Calculated properties

compound; space group; theory; result
AgGaSn intermetallic; P4/nmm, no. 129; r²SCAN; "4d-projected local density of states at the Fermi level per eV per silver atom 0.071; 4s-projected local density of states at the Fermi level per eV per gallium atom 0.15; 4p-projected local density of states at the Fermi level per eV per gallium atom 0.26; 5s-projected local density of states at the Fermi level per eV per tin atom 0.087; 5p-projected local density of states at the Fermi level per eV per tin atom 0.44"
copper zinc germanide (Cu9Zn2Ge); P4/mmm, no. 123; r²SCAN; "C11 190 GPa; C12 117 GPa; C13 136 GPa; C33 174 GPa; C44 84.6 GPa; C66 70.6 GPa"
Ta2IrPd6 intermetallic; C2/m, no. 12; r²SCAN; D(E_F) with spin-orbit interaction 0.54 per eV per atom
Ca2AgAu4Sn3 intermetallic; P-4m2, no. 115; r²SCAN; "volume-normalized absorption cross section of a small nanosphere in water (400–700 nm) 21 μm²/μm³; volume-normalized absorption cross section of a small nanosphere in water (700–1350 nm) 6.8 μm²/μm³"